Computed values

r2SCAN meta-GGA predicts that an In atom (bonded to 5 O; 3.57 Å from the defect) at an O vacancy holding one H (charge -1; as H on metal; the missing O was bonded to 1 In, 1 Ga and 1 Zn; nearest metals Zn at 1.6 Å, Ga at 2.1 Å, In at 2.7 Å, In at 3.6 Å and In at 3.7 Å) in InGaZnO4 in a low-density amorphous state at 5.24 g/cm³ (remark: such values missed their lab check, which had only other elements; a learned potential made the glass; metals trap two of the electrons, and in HSE06 such forms are almost never as stable as charge +1; includes a lasting rearrangement of the glass; the sign means little, as η is near 1) has a quadrupole coupling C_Q of ¹¹⁵In of -156 MHz and a field-gradient asymmetry η of 0.94.